We ran GGA-PBEsol on the band of the C-C stretch of CH3 bonded to C (mixed with the rock of CH3 bonded to C; one mode per cell) at the reacting site before the step O-Ru(EtCp)* + N2H4 → O-Ru(NHNH2)* + EtCpH (earlier: Ru(EtCp)(dmpd) binds at O-H and loses dmpd as Hdmpd; dmpd = 2,4-dimethylpentadienyl) on SiO2(101) (α-cristobalite, 4.9 single silanols/nm²) (1.6 nm² cell) (remark: not checked against measurements; another conformer than in r2SCAN+rVV10) and found that its infrared intensity (per cell, field normal to the surface) is 1.0 km/mol. We ran LAK on r2SCAN geometries on a Ga atom (bonded to 4 O; 3.35 Å from the defect) at interstitial H (charge -1; as H on metal; nearest metals Ga at 1.5 Å, Ga at 1.7 Å, Ga at 2.9 Å, In at 3.0 Å and In at 3.3 Å) in amorphous InGaO_x (In/Ga = 1/1) (remark: such values missed their lab check; a learned potential made the glass; usually not the lowest form at this charge) and found that its quadrupole coupling C_Q of ⁷¹Ga is -11.4 MHz. We ran HSE06-D3(BJ) on r2SCAN+rVV10 geometries on a defect-free freestanding 1H-WSe2 monolayer with one Ar atom on it (remark: r2SCAN+rVV10 missed its lab check on the few such cases measured; bonds of the sheet break open; new bonds form within the sheet; assumes that the spin changes freely; partly strain, at r2SCAN+rVV10's lattice constant) and found that its barrier to pass through the sheet from its physisorption well is 9.96 eV and its barrier from its well within the opening to the highest point of its way through is 0.013 eV. When Ni on Ga's site in zinc-blende GaSb [F-43m] (net spin 2 μB at charge -1 and 1 μB at charge -2) is calculated with HSE (remark: such energies were too low in their lab check), the vertical emission energy if radiative (electron capture at charge -1) is 0.05 eV, the vertical photoionization energy (electron release from charge -2) is 0.28 eV, the vertical emission energy if radiative (hole capture at charge -2) is 0.49 eV and the vertical photoionization energy (hole release from charge -1) is 0.71 eV.